Computed values

the aqueous equilibrium [Zr(C2H5NO2)(OH)2(H2O)4]²⁺ ⇌ [Zr(C2H4NO2)(OH)2(H2O)3]⁺ + H2O + H⁺, ligand, in any protonation state: glycinate by ωB97M-V/SMD//B3LYP-D4 with 12 explicit outer waters (remark: this method missed its lab check; the method's mean absolute error on like measurements is 1.6 log units) => ionisation constant pKa at 25 °C -0.3, standard-state reaction Gibbs free energy (25 °C) -1.7 kJ mol⁻¹
[Cd(C₆H₅O₂)(H₂O)₄]⁺ = [Cd(C₆H₄O₂)(H₂O)₃] + H₂O + H⁺ (aqueous), ligand, in any protonation state: catecholate by LC-ωPBE-D3(BJ)/SMD//B3LYP-D4 with no outer waters and a literature proton hydration energy (remark: the same calculation in ωB97M-V/SMD missed its lab check; the method's mean absolute error on like measurements is 4.1 log units) => ionisation constant pKa at 25 °C 9.9
the aqueous equilibrium [Cd(C2H7NO)(H2O)4]²⁺ + H2O ⇌ [Cd(C2H7NO)(OH)(H2O)4]⁺ + H⁺, ligand, in any protonation state: ethanolamine by ωB97M-V/C-PCM//B3LYP-D4 with no outer waters and a literature proton hydration energy (remark: the same calculation in ωB97M-V/SMD missed its lab check) => ionisation constant pKa at 25 °C 8.6
reaction [Pb(C₂H₇NO)(H₂O)₄]²⁺ ⇌ [Pb(C₂H₇NO)(OH)]⁺ + 3 H₂O + H⁺ in aqueous solution, ligand, in any protonation state: ethanolamine by DLPNO-CCSD(T)/CBS//B3LYP-D4 plus ωB97M-V/SMD solvation with no outer waters and a literature proton hydration energy (remark: the same calculation in ωB97M-V/SMD missed its lab check; the method's mean absolute error on like measurements is 4.4 log units) => ionisation constant pKa at 25 °C 4.1
reaction [WOCl(OH)₂(H₂O)₂](aq) ⇌ [WOCl(OH)₃(H₂O)]⁻(aq) + H⁺(aq) by LC-ωPBE-D3(BJ)/SMD//B3LYP-D4 with no outer waters and a literature proton hydration energy (remark: the same calculation in ωB97M-V/SMD missed its lab check; the method's mean absolute error on like measurements is 4.1 log units) => ionisation constant pKa at 25 °C 3.5
reaction [As(H₃SiO₄)(OH)₂](aq) ⇌ [As(H₂SiO₄)(OH)₂]⁻(aq) + H⁺(aq), ligand, in any protonation state: silicate by ωB97M-V/SMD//B3LYP-D4 with no outer waters and a literature proton hydration energy (remark: this method missed its lab check; the method's mean absolute error on like measurements is 4.1 log units) => ionisation constant pKa at 25 °C 10.6, standard-state reaction Gibbs free energy (25 °C) 60.5 kJ mol⁻¹
the aqueous equilibrium [Mn(C6H5O2)(H2O)4]⁺ ⇌ [Mn(C6H4O2)(H2O)4] + H⁺, ligand, in any protonation state: catecholate by ωB97M-V/SMD//B3LYP-D4 with 12 explicit outer waters (remark: this method missed its lab check; the method's mean absolute error on like measurements is 1.6 log units) => ionisation constant pKa at 25 °C 5.1, standard-state reaction Gibbs free energy (25 °C) 29.0 kJ mol⁻¹
[Pt(C₃H₃O₄)(H₂O)₃]⁺ = [Pt(C₃H₂O₄)(H₂O)₂] + H₂O + H⁺ (aqueous), ligand, in any protonation state: malonate by ωB97M-V/SMD//B3LYP-D4 with 12 explicit outer waters plus a DLPNO-CCSD(T) correction found without them (remark: the same calculation in ωB97M-V/SMD missed its lab check; the method's mean absolute error on like measurements is 1.9 log units) => ionisation constant pKa at 25 °C -2.5